With MACE-MPA-0 (machine-learned potential), we obtain for MoTi2CN2 (space group P-3m1) (+1.6% uniaxial strain parallel to [1-100]) a strain energy Es of 0.609 meV per atom and a uniaxial tensile stress (negative in compression) of 2.952 GPa.
With DFT-PBEsol, we obtain for SnSi4 (space group R3m) (+1.2% biaxial strain in the (0001) plane) a strain energy Es of 3.145 meV per atom and an average in-plane normal stress (+ tensile, − compressive) of 1.899 GPa.
Calculations on ordered CoGe0.25Si0.75 (space group R3) (+3% (10-10) biaxial strain) with GFN1-xTB (tight binding) yield a strain energy Es of 16.81 meV per atom and an average in-plane normal stress (+ tensile, − compressive) of 7.253 GPa.
Calculations on zinc-blende cadmium(II) oxide (+1.5% biaxial strain in (001), no Poisson relaxation) with PET-OMat-S (machine-learned potential) yield a strain energy Es of 4.462 meV per atom and an average in-plane normal stress (+ tensile, − compressive) of 2.687 GPa.
Calculations on a free-standing 2D crystal of InBi2SbTe6 (+0.5% in-plane biaxial strain) with PET-OMat-S (machine-learned potential) yield a strain energy Es of 0.325 meV per atom and a mean in-plane 2D stress (positive = tensile) of 0.312 N/m.
Calculations on HfZrO4 (space group Pc) (+1% uniaxial strain along [001], other dimensions held) with PET-MAD-S 1.6 (machine-learned potential) yield a strain energy Es of 1.265 meV per atom and a uniaxial tensile stress (negative in compression) of 3.462 GPa.
Calculations on LuVIn (space group Fmm2) (+1.5% biaxial strain in the (010) plane) with MACE-MPA-0 (machine-learned potential) yield a strain energy Es of 3.648 meV per atom and an average in-plane normal stress (+ tensile, − compressive) of 1.777 GPa.
Calculations on Ag2CeAs2 (space group P-3m1) (-0.5% biaxial strain in the (10-10) plane) with PET-OMat-S+D3(BJ) (machine-learned potential) yield a strain energy Es of 0.516 meV per atom and an average in-plane normal stress (+ tensile, − compressive) of -0.792 GPa.
Calculations on Ba4Zr3SnO12 (space group P4/mmm) (+2% biaxial strain in the (001) plane, other dimensions held) with rigid-ion Morse (force field) yield a strain energy Es of 14.66 meV per atom and an average in-plane normal stress (+ tensile, − compressive) of 7.569 GPa.
With CHGNet 0.3.0 (machine-learned potential), we obtain for spinel zinc indate (space group Fd-3m) (+2% uniaxial strain parallel to [111]) a strain energy Es of 1.965 meV per atom and a uniaxial tensile stress (negative in compression) of 2.400 GPa.
Calculations on Ba2ZrPbO6 (space group I4/m) (+1.6% biaxial strain in the (001) plane) with DFT (LDA) yield a strain energy Es of 6.007 meV per atom and an average in-plane normal stress (+ tensile, − compressive) of 4.167 GPa.
With MACE-MPA-0 (machine-learned potential), we obtain for Sn2Au3Ni3 (space group R-3m) (+2% (10-10) biaxial strain) a strain energy Es of 3.583 meV per atom and an average in-plane normal stress (+ tensile, − compressive) of 1.775 GPa.
With GFN1-xTB (tight binding), we obtain for ordered Sn0.375Ge0.625 (space group Pm) (applied [100]–[010] shear of +1.5%) a strain energy Es of 0.380 meV per atom and a τ of 0.342 GPa.
With MACE-MPA-0 (machine-learned potential), we obtain for Ni3Pd2PtSi3 (space group Pm) (-1% (001) biaxial strain) a strain energy Es of 1.447 meV per atom and an average in-plane normal stress (+ tensile, − compressive) of -1.788 GPa.
Calculations on 6H-ZnS (space group P63mc) (-4.5% biaxial strain in the (0001) plane) with PET-OMat-S (machine-learned potential) yield a strain energy Es of 40.04 meV per atom and an average in-plane normal stress (+ tensile, − compressive) of -7.351 GPa.
With DFT-r2SCAN, we obtain for SnS2 (space group Fd-3m) (+2% uniaxial strain along [110]) a strain energy Es of 2.123 meV per atom and a uniaxial tensile stress (negative in compression) of 1.409 GPa.
With PET-OMAD-S (machine-learned potential), we obtain for ordered In0.5Al0.5As0.25Sb0.75 (space group Pmm2) (+1.6% (100) biaxial strain) a strain energy Es of 4.348 meV per atom and an average in-plane normal stress (+ tensile, − compressive) of 1.443 GPa.
Calculations on ordered Mg0.75Zn0.25O (space group C2/m) (+0.5% (001) biaxial strain) with PET-OMat-S (machine-learned potential) yield a strain energy Es of 0.434 meV per atom and an average in-plane normal stress (+ tensile, − compressive) of 1.427 GPa.
With DFT-PBE, we obtain for ordered Cd0.5Zn0.5S (space group P3m1) (+2.4% biaxial strain in (0001), no Poisson relaxation) a strain energy Es of 9.781 meV per atom and an average in-plane normal stress (+ tensile, − compressive) of 2.889 GPa.
Calculations on Pb2MgS2Se (space group Immm) (-3.6% (001) biaxial strain) with PET-MAD-S 1.6 (machine-learned potential) yield a strain energy Es of 21.73 meV per atom and an average in-plane normal stress (+ tensile, − compressive) of -4.142 GPa.
Calculations on ordered In0.5Ga1.5O3 (space group R3) (+2% (0001) biaxial strain) with PET-OMAD-S (machine-learned potential) yield a strain energy Es of 10.29 meV per atom and an average in-plane normal stress (+ tensile, − compressive) of 7.711 GPa.
With DFT-PBEsol, we obtain for ordered GaAs0.75Sb0.25 (space group R3m) (-0.8% (0001) biaxial strain) a strain energy Es of 1.557 meV per atom and an average in-plane normal stress (+ tensile, − compressive) of -1.170 GPa.
Calculations on Si3GeSn2 (space group I-4m2) (applied [001]–[110] shear of +6.75%) with DFT-PBEsol yield a strain energy Es of 18.42 meV per atom and a τ of 3.472 GPa.
With MACE-MPA-0 (machine-learned potential), we obtain for MnFe2Co4Ni5 (space group Pmm2) (+1.6% biaxial strain in the (001) plane) a strain energy Es of 3.464 meV per atom and an average in-plane normal stress (+ tensile, − compressive) of 2.959 GPa.
With SevenNet-0+D3(BJ) (machine-learned potential), we obtain for ordered Sc0.75Al0.25N (space group P-43m) (+1.5% uniaxial strain parallel to [110]) a strain energy Es of 1.349 meV per atom and a uniaxial tensile stress (negative in compression) of 2.148 GPa.
Calculations on ordered In0.6Ga0.4As (space group Cm) (-3% (100) biaxial strain) with MACE-MPA-0+D3(BJ) (machine-learned potential) yield a strain energy Es of 14.81 meV per atom and an average in-plane normal stress (+ tensile, − compressive) of -3.068 GPa.
Calculations on AlGa2AsSb2 (space group Imm2) (applied [001]–[100] shear of +4.5%) with DFT-PBE yield a strain energy Es of 6.767 meV per atom and a τ of 1.741 GPa.
With PET-MAD-S 1.6 (machine-learned potential), we obtain for C15 Laves phase Pd2Ba (space group Fd-3m) (+1.6% (001) biaxial strain) a strain energy Es of 1.390 meV per atom and an average in-plane normal stress (+ tensile, − compressive) of 0.820 GPa.
Calculations on Ga6P4SbAs (space group Pm) (-3.6% (001) biaxial strain) with MACE-MPA-0 (machine-learned potential) yield a strain energy Es of 28.47 meV per atom and an average in-plane normal stress (+ tensile, − compressive) of -5.823 GPa.
Calculations on SnSiGe2 (space group R-3m) (+2.25% biaxial strain in the (0001) plane, other dimensions held) with MACE-MPA-0 (machine-learned potential) yield a strain energy Es of 10.12 meV per atom and an average in-plane normal stress (+ tensile, − compressive) of 2.711 GPa.
Calculations on SiGeC2 (space group P-6m2) (-2.25% biaxial strain in the (10-10) plane, other dimensions held) with rev-vdW-DF2 yield a strain energy Es of 12.60 meV per atom and an average in-plane normal stress (+ tensile, − compressive) of -6.126 GPa.
Calculations on Ni2Pd (space group Immm) (+1.5% uniaxial strain parallel to [001]) with MEAM (force field) yield a strain energy Es of 1.365 meV per atom and a uniaxial tensile stress (negative in compression) of 2.275 GPa.